SrV₄O₉ (P4/n), temperature: 600, mass of: Sr, mass: 300.0 / Boltzmann equation in r²SCAN+U, with Sr's mass set to 300 (remark: without scattering by spins) / directionally averaged κ_L at 600 K from the r2SCAN+U phonon BTE with one element's mass altered: 2.72 W m⁻¹ K⁻¹ / maximum directional κ_lat at T = 600 K from the phonon BTE with r²SCAN+U force constants and an artificial mass for one element: 3.34 W m⁻¹ K⁻¹ / smallest principal value of the lattice thermal conductivity tensor at 600 K from the Boltzmann transport equation with r²SCAN+U and a modified mass for one element: 1.47 W m⁻¹ K⁻¹ / max/min anisotropy of κ_lat at 600 K from the r2SCAN+U phonon BTE with mass substitution on one element: 2.27 / directionally averaged lattice thermal conductivity of the isotopically pure crystal at 600 K from the Boltzmann transport equation using r²SCAN+U, with an altered atomic mass for one element: 2.74 W m⁻¹ K⁻¹ / lattice thermal conductivity along the a axis at 600 K from the Boltzmann transport equation using r²SCAN+U, with the mass of one element altered: 3.34 W m⁻¹ K⁻¹